{"formula": "OH-terminated amorphous SiO2 (4.1 OH nm⁻²)", "case": "reaction Mo(CO)6 → Mo(CO)5* + CO at a full inhibitor layer of butanoic acid (bound by nPrCOOH + OH* → C4H7O2* + H2O; 3.4 per nm²), in-plane cell area 1.45 nm²", "xc": "r²SCAN+rVV10", "remark": "not checked against measurements; one patch of a glass that a learned potential made; the slab has a lower form", "TS energy relative to separated reactants [eV]": 0.95, "transition-state energy relative to the adsorbed state [eV]": 1.49, "ETS(inhibited) − ETS(uninhibited), each at its best site [eV]": 0.58, "reaction energy to the adsorbed products, relative to the separated reactants [eV]": 0.50, "overall energy change of reaction from isolated reactants to isolated products [eV]": 0.78}
{"formula": "bare Cu(111) surface", "case": "reaction [C8H17S]* + Hf(NMe2)4 → NMe2* + [C8H17S]Hf(NMe2)3 (Hf(NMe2)4 = tetrakis(dimethylamido)hafnium) at a full inhibitor layer of 1-octanethiol (bound by OctSH → C8H17S* + ½ H2; 6.1 per nm²), in-plane cell area 1.48 nm²", "xc": "r²SCAN+rVV10", "remark": "not checked against measurements; a surface atom is drawn up, over an unknown barrier; an inhibitor lifts off the surface, over an unknown barrier; from a constrained structure, not a true saddle", "TS energy relative to separated reactants [eV]": 3.77, "transition-state energy relative to the adsorbed state [eV]": 4.26}
{"formula": "bare Ru(0001) surface", "case": "reaction Hf(NMe2)4 → Hf(NMe2)3* + NMe2* (Hf(NMe2)4 = tetrakis(dimethylamido)hafnium) at a full inhibitor layer of hexanethiol (bound by HexSH → C6H13S* + ½ H2; 5.7 per nm²), in-plane cell area 1.57 nm²", "xc": "r²SCAN+rVV10", "remark": "not checked against measurements; from a constrained structure, not a true saddle; the inhibitors move aside, over an unknown barrier", "TS energy relative to separated reactants [eV]": 7.72, "transition-state energy relative to the adsorbed state [eV]": 8.21, "ETS(inhibited) − ETS(uninhibited), each at its best site [eV]": 10.91}
{"formula": "OH-terminated amorphous Al2O3 (7.2 OH nm⁻²)", "case": "reaction O-H* + MoO2Br2 → O-MoO2Br* + HBr at a full inhibitor layer of acetic acid (bound by AcOH + OH* → C2H3O2* + H2O; 5.4 per nm²), in-plane cell area 1.11 nm²", "xc": "HSE06-D3(BJ)//r²SCAN+rVV10", "remark": "not checked against measurements; one patch of a glass that a learned potential made; the reference layer relaxed to a lower form; the slab has a lower form", "TS energy relative to separated reactants [eV]": 0.83, "transition-state energy relative to the adsorbed state [eV]": 1.84, "ETS(inhibited) − ETS(uninhibited), each at its best site [eV]": 1.99, "overall energy change of reaction from isolated reactants to isolated products [eV]": 0.99}
{"formula": "amorphous HfO2 with 6.7 OH per nm²", "case": "reaction O-H* + HfCp2Me2 → O-Hf(C5H5)2Me* + CH4 (HfCp2Me2 = bis(cyclopentadienyl)dimethylhafnium) at a full inhibitor layer of bis(dimethylamino)dimethylsilane (bound by SiMe2(NMe2)2 + H* → SiC4H12N* + C2H7N; 1.7 per nm²), less one molecule per cell,, 1.19 nm² cell", "xc": "ωB97M-V//r²SCAN+rVV10", "remark": "not checked against measurements; one patch of a glass that a learned potential made", "TS energy relative to separated reactants [eV]": -0.09, "transition-state energy relative to the adsorbed state [eV]": 1.21, "ETS(inhibited) − ETS(uninhibited), each at its best site [eV]": 0.24, "reaction energy to the adsorbed products, relative to the separated reactants [eV]": -2.49, "overall energy change of reaction from isolated reactants to isolated products [eV]": -2.22}
{"formula": "bare W(110)", "case": "reaction HfCl4 → HfCl3* + Cl* at a full inhibitor layer of ethanol (bound by EtOH → C2H5O* + ½ H2; 6.7 per nm²), 1.48 nm² cell", "xc": "optB88-vdW//r²SCAN+rVV10", "remark": "not checked against measurements; includes a rearrangement of the surface; the inhibitors move aside, over an unknown barrier; the top may be a constrained point on the way into the layer", "TS energy relative to separated reactants [eV]": 0.82, "ETS(inhibited) − ETS(uninhibited), each at its best site [eV]": 3.26}
{"formula": "bare Mo(110) surface", "case": "reaction Mo(C6H6)2 → C12H11Mo* + H* (by C-H scission) at a full inhibitor layer of bis(dimethylamino)dimethylsilane (bound by SiMe2(NMe2)2 → SiC6H17N2* + ½ H2; 2.0 per nm²), in-plane cell area 1.54 nm²", "xc": "rev-vdW-DF2//r²SCAN+rVV10", "remark": "not checked against measurements; a structure isn't fully relaxed; an unconfirmed saddle; the inhibitors move aside, over an unknown barrier", "TS energy relative to separated reactants [eV]": 1.43, "ETS(inhibited) − ETS(uninhibited), each at its best site [eV]": 4.36}
{"formula": "a-Si3N4 slab terminated by NH2 (4.3 nm⁻²) and NH (4.3 nm⁻²)", "case": "reaction hexyne → C6H10* (in which the surface's Si-N bond parts; hexyne = 3-hexyne), in-plane cell area 1.16 nm²", "xc": "optB88-vdW//r²SCAN+rVV10", "remark": "r2SCAN+rVV10 missed its lab check on barriers; its edge-sharing tetrahedra may be unusually reactive; one patch of a glass that a learned potential made; the reference surface relaxed to a lower form; the slab has a lower form; the surface rearranged as it relaxed", "TS energy relative to separated reactants [eV]": 1.02}
{"formula": "pristine TiN(100)", "case": "reaction Ru(EtCp)(dmpd) → Ru(EtCp)* + dmpd* (Ru(EtCp)(dmpd) = (2,4-dimethylpentadienyl)(ethylcyclopentadienyl)ruthenium) at a full inhibitor layer of acetic acid (bound by AcOH → C2H3O2* + ½ H2; 5.6 per nm²), in-plane cell area 1.78 nm²", "xc": "optB88-vdW//r²SCAN+rVV10", "remark": "not checked against measurements; from a constrained structure, not a true saddle", "TS energy relative to separated reactants [eV]": 6.36, "ETS(inhibited) − ETS(uninhibited), each at its best site [eV]": 6.37}